Calculations on MgNiO6Pt2 in R3 with r2SCAN+U yield a shear modulus of 96 GPa and a Young's modulus of 250 GPa.
Calculations on Li2ZnGa in F-43m with DFT (r2SCAN) yield a shear modulus of 41 GPa and a Young's modulus of 97 GPa.
With DFT (r2SCAN), we obtain for Ag5KO9Si3 in P212121 a shear modulus of 11 GPa and a Young's modulus of 31 GPa.
With r2SCAN+U, we obtain for O8TaV3 in Immm a shear modulus of 101 GPa and a Young's modulus of 265 GPa.